{"compound": "C28H26N2Te2", "space_group": "P-1", "method": "r2SCAN+rVV10", "ΔE_f [eV atom⁻¹]": 0.04}
{"compound": "Ca6Bi2PS", "space_group": "P2_1/c, No. 14", "method": "r2SCAN+rVV10", "ΔE_f [eV atom⁻¹]": -1.32}
{"compound": "Pd5AgP", "space_group": "P4/mmm, No. 123", "method": "r2SCAN", "ΔE_f [eV atom⁻¹]": -0.33}
{"compound": "NiCu3", "space_group": "R-3m, No. 166", "method": "r2SCAN", "ΔE_f [eV atom⁻¹]": 0.07}
{"compound": "In5Ga6", "space_group": "C2/m, No. 12", "method": "r2SCAN", "ΔE_f [eV atom⁻¹]": 0.07}
{"compound": "NiPtCm2O6", "space_group": "P21/c", "method": "r2SCAN+U", "ΔE_f [eV atom⁻¹]": -2.34}
{"compound": "Cs3Hf2P5S18", "space_group": "Cc, No. 9", "method": "r2SCAN+rVV10", "ΔE_f [eV atom⁻¹]": -0.94}
{"compound": "Zr3Cu2Si4", "space_group": "C2/m", "method": "r2SCAN", "ΔE_f [eV atom⁻¹]": -0.68}
{"compound": "Pb4Hf2Sb2O13", "space_group": "Imm2, No. 44", "method": "r2SCAN", "ΔE_f [eV atom⁻¹]": -2.16}
{"compound": "KTi3S6", "space_group": "R-3, No. 148", "method": "r2SCAN", "ΔE_f [eV atom⁻¹]": -1.62}
{"compound": "CuInGa3", "space_group": "P21/m", "method": "r2SCAN", "ΔE_f [eV atom⁻¹]": 0.02}
{"compound": "KSnF5", "space_group": "C2/c", "method": "r2SCAN", "ΔE_f [eV atom⁻¹]": -2.87}
{"compound": "Sc5ZrIn4", "space_group": "P4/mmm, No. 123", "method": "r2SCAN", "ΔE_f [eV atom⁻¹]": -0.44}
{"compound": "CaAg4Ga", "space_group": "F-43m", "method": "r2SCAN", "ΔE_f [eV atom⁻¹]": -0.12}
{"compound": "Sr12Bi5P2", "space_group": "C2/m, No. 12", "method": "r2SCAN+rVV10", "ΔE_f [eV atom⁻¹]": -1.02}
{"compound": "YCu3Rh4O12", "space_group": "Im-3, No. 204", "method": "r2SCAN", "ΔE_f [eV atom⁻¹]": -1.25}
{"compound": "Fr2PbCl4", "space_group": "I4/mmm, No. 139", "method": "r2SCAN+rVV10", "ΔE_f [eV atom⁻¹]": -1.92}
{"compound": "Cs2PbMgBr6", "space_group": "Fm-3m, No. 225", "method": "r2SCAN+rVV10", "ΔE_f [eV atom⁻¹]": -1.67}
{"compound": "Ba2Ni5Zn12", "space_group": "R-3m", "method": "r2SCAN", "ΔE_f [eV atom⁻¹]": -0.17}
{"compound": "Ca2Pd3AgAl4", "space_group": "P-4m2, No. 115", "method": "r2SCAN", "ΔE_f [eV atom⁻¹]": -0.66}
{"compound": "Cu6ZnIn", "space_group": "P-6m2, No. 187", "method": "r2SCAN", "ΔE_f [eV atom⁻¹]": -0.02}
{"compound": "SrCoF4", "space_group": "I4_1/a, No. 88", "method": "r2SCAN+U", "ΔE_f [eV atom⁻¹]": -3.27}
{"compound": "Zn3V9O16", "space_group": "C2, No. 5", "method": "r2SCAN+U", "ΔE_f [eV atom⁻¹]": -2.35}
{"compound": "SmFe4Al8", "space_group": "I4/mmm, No. 139", "method": "r2SCAN", "ΔE_f [eV atom⁻¹]": -0.37}